{"compound": "In32Sb2Te15S31", "space_group": "Cm", "method": "HSEsol", "theoretical bandgap [eV]": 1.28}
{"compound": "tritin tetroxide", "space_group": "P4_2/mbc, No. 135", "method": "HSE06 hybrid DFT", "theoretical bandgap [eV]": 2.40, "observed": "Sn3O4 (phase not stated): band gap 2.9 eV (approximate value)"}
{"compound": "ZnAl2GeN4", "space_group": "P-42m", "method": "HSE06 hybrid DFT", "theoretical bandgap [eV]": 3.86}
{"compound": "Li4Sr2SbTe2Br", "space_group": "P3m1", "method": "HSE06 hybrid DFT", "theoretical bandgap [eV]": 1.04}
{"compound": "Ag4SnGe3P4H12I8Br4", "space_group": "P1, No. 1", "method": "HSE06 hybrid DFT", "theoretical bandgap [eV]": 2.60}
{"compound": "AgHgTeI", "space_group": "P2_12_12_1, No. 19", "method": "r2SCAN+rVV10", "theoretical bandgap [eV]": 1.53}
{"compound": "Li3VSe4", "space_group": "I-42m", "method": "r2SCAN+rVV10", "theoretical bandgap [eV]": 1.43}
{"compound": "Zn4In8Se15S", "space_group": "P1, No. 1", "method": "G0W0 with spin-orbit coupling", "theoretical bandgap [eV]": 2.16}
{"compound": "Mg3ZnTeSe3", "space_group": "P3m1, No. 156", "method": "HSE06 hybrid DFT", "theoretical bandgap [eV]": 2.51}
{"compound": "boron phosphide", "space_group": "P6_3mc, No. 186", "method": "HSE06 hybrid DFT", "theoretical bandgap [eV]": 2.05, "observed": "BP (F-43m): band gap 2.0 eV (298 K)"}
{"compound": "Cd2Be3Se4S", "space_group": "P2_1, No. 4", "method": "HSE06 hybrid DFT", "theoretical bandgap [eV]": 3.32}
{"compound": "MgAl2MoTe2S4", "space_group": "R3m, No. 160", "method": "HSE06 hybrid DFT", "theoretical bandgap [eV]": 1.26}
{"compound": "ScGa3N4", "space_group": "Pmn21", "method": "HSE06 hybrid DFT", "theoretical bandgap [eV]": 3.79}
{"compound": "Mg3HgSe3S", "space_group": "R3m, No. 160", "method": "G0W0 with spin-orbit coupling", "theoretical bandgap [eV]": 2.93}
{"compound": "Ca4PdO5", "space_group": "I4/m", "method": "r2SCAN+rVV10", "theoretical bandgap [eV]": 1.37}
{"compound": "potassium fluoroborate", "space_group": "Ia-3d, No. 230", "method": "HSE06 hybrid DFT", "theoretical bandgap [eV]": 9.48}
{"compound": "Sr3SbBr3", "space_group": "Pmma, No. 51", "method": "HSE06 hybrid DFT", "theoretical bandgap [eV]": 1.99}
{"compound": "Ga2SnGeTe2", "space_group": "R3m, No. 160", "method": "HSE06 hybrid DFT", "theoretical bandgap [eV]": 0.69}
{"compound": "SiC", "space_group": "P3m1", "method": "HSE06 hybrid DFT", "theoretical bandgap [eV]": 3.27, "observed": "SiC (8H, P63mc): band gap 2.86 eV (indirect, exciton gap)"}
{"compound": "CuHg2Be2GaTe6", "space_group": "P222_1, No. 17", "method": "HSE06 hybrid DFT", "theoretical bandgap [eV]": 1.48}
{"compound": "Zr3AsN3", "space_group": "P6_3/mcm, No. 193", "method": "HSE06 hybrid DFT", "theoretical bandgap [eV]": 0.00}
{"compound": "thorium titanate", "space_group": "C2/c, No. 15", "method": "r2SCAN meta-GGA", "theoretical bandgap [eV]": 3.66}
{"compound": "ReO2", "space_group": "Pbcn", "method": "HSE06 hybrid DFT", "theoretical bandgap [eV]": 1.08}
{"compound": "Zn5S3F4", "space_group": "P-4m2, No. 115", "method": "HSE06 hybrid DFT", "theoretical bandgap [eV]": 3.81}